Formula	Case	Method	Remark	Result
amorphous HfO2 surface bearing 6.7 OH groups per nm²	reaction Ge2H6 → GeH2(GeH3)* + H*, 1.19 nm² cell	r²SCAN+rVV10	not checked against measurements; one patch of a glass that a learned potential made; other bonds change too; the product is barely a minimum	reaction energy (from the separated reactants to the adsorbed products) 0.78 eV
bare (110) face of tungsten	tetrakis(dimethylamido)hafnium adsorbed on a full inhibitor layer of aniline (bound by aniline → C6H6N* + ½ H2; 2.7 per nm²), less one molecule per cell,, 1.48 nm² cell	transition-state theory on optB88-vdW//r²SCAN+rVV10	not checked against measurements; with estimated vibrations	Arrhenius activation energy of molecular desorption (250 °C) 1.06 eV; log10 of the rate constant of molecular desorption in s⁻¹ (150 °C) 6.4; log10 of the rate constant of molecular desorption in s⁻¹ (250 °C) 8.9; log10 of the rate constant of molecular desorption in s⁻¹ (350 °C) 10.5
pristine (100) surface of TiN	reaction [C7H8N]* + MoCl5 → Cl* + [C7H8N]MoCl4 at a full inhibitor layer of p-toluidine (bound by toluidine → C7H8N* + ½ H2; 5.6 per nm²), 1.78 nm² cell, gas at 10 Pa	transition-state theory on optB88-vdW//r²SCAN+rVV10	not checked against measurements; from a constrained structure, not a true saddle; the adsorbed precursor is ionized, so this holds only at about one per cell; the final products' energy is unknown; with estimated vibrations	log10 of the net rate per site in s⁻¹, ignoring competing reactions (250 °C) -69.7; log10 of the net rate per site in s⁻¹, ignoring competing reactions (400 °C) -54.6; log10 of the net rate per site in s⁻¹, ignoring competing reactions (550 °C) -45.1
amorphous SiO2 surface bearing 4.1 OH groups per nm²	reaction O-[C10H23Si]* + HfCl4 → O-HfCl3* + [C10H23Si]Cl at a full inhibitor layer of (dimethylamino)dimethyl(octyl)silane (bound by SiMe2(nOct)(NMe2) + H* → SiC10H23* + C2H7N; 2.8 per nm²), less one molecule per cell,, 1.45 nm² cell	r²SCAN+rVV10	not checked against measurements; an unconfirmed saddle; one patch of a glass that a learned potential made; the reference layer relaxed to a lower form; the slab has a lower form	transition-state energy (relative to the separated reactants) 1.16 eV; activation barrier (from the adsorbed state) 2.13 eV
bare (111) face of copper	reaction [C12H28NSi]* + HfCp(NMe2)3 → NMe2* + [C12H28NSi]Hf(C5H5)(NMe2)2* (HfCp(NMe2)3 = (cyclopentadienyl)tris(dimethylamido)hafnium) at a full inhibitor layer of (dimethylamino)dimethyl(octyl)silane (bound by SiMe2(nOct)(NMe2) → SiC12H28N* + ½ H2; 1.3 per nm²), 1.48 nm² cell, gas at 10 Pa	transition-state theory on rev-vdW-DF2//r²SCAN+rVV10	not checked against measurements; with estimated vibrations	log10 of the rate constant of the reaction from the adsorbed state in s⁻¹ (250 °C) -11.6
bare (0001) face of ruthenium	bis(cyclopentadienyl)ruthenium adsorbed on a full inhibitor layer of ethanol (bound by EtOH → C2H5O* + ½ H2; 5.7 per nm²), 1.57 nm² cell	r²SCAN+rVV10	not checked against measurements	molecular adsorption energy (negative if bound) -0.54 eV